DFT results

crystal	symmetry	system	method	remark	result
AlInB4N3P3	Cm	-	LDA	-	density of states within about 0.4 eV of the Fermi energy 0.131 states/eV per atom
nickel copper antimonide (NiCuSb2)	P-3m1	-	rSCAN	-	density of states within about 0.4 eV of the Fermi energy 0.365 states/eV per atom
TiGeO4	I41md	-	MACE-MPA-0 (machine-learned potential)	-	cell volume per atom 10 A^3/atom
ordered Hf0.5Ti0.5Se2	C2/m	2D form, 1L nanosheet	LDA	-	calculated bandgap 0.0 eV
orthorhombic cesium lead tribromide	Pnma	(010) facet, 6.8 Å thick layer	PBEsol	-	conduction band minimum below the vacuum level 2.4 eV
ordered InTe0.25Se0.25S0.5	Cm	-	PBE+D3(BJ)	-	unit cell dimension a 17.02 Å; unit-cell parameter b 4.032 Å; unit-cell parameter c 6.961 Å; crystallographic density D_x 5.135 g/cm3; mean nearest-neighbor separation 2.596 Å; interaxial angle β in the conventional cell 98.84 °
zirconium diphosphide	Pnma	-	PBEsol	-	enthalpy of formation -1.1 eV per atom
ordered Ca2TiSi0.5Ge0.5O6	I4/mmm	-	PW91	doubtful: it includes the strain energy of another functional's geometry	enthalpy of formation -2.8 eV per atom
K4I3Cl	Im-3m	-	PBEsol	-	crystallographic density D_x 3.364 g/cm3; mean nearest-neighbor separation 3.580 Å; unit cell dimension a 8.268 Å; average distance from I to its 8 nearest neighbors 3.580 Å
tantalum niobium nitride (Ta5NbN6)	P-62m	-	PBE	doubtful: it includes the strain energy of another functional's geometry	mixing energy relative to TaN and NbN in the P-62m structure -8.784 meV per atom
SnSi5C6	Cm	gallium substitutional on silicon (site 1 of 5), substitution level 1/10	PBEsol	-	calculated widest DOS gap near the Fermi level E_F 0.966 eV; calculated electronic gap between occupied and empty levels 0.000 eV
manganese(II) selenide	Fm-3m	(001) facet, 10.2 Å thick layer	LDA	-	mean nearest-neighbor separation 2.488 Å; z_max − z_min of the slab's atomic positions 7.927 Å; shortest interatomic distance d_min 2.482 Å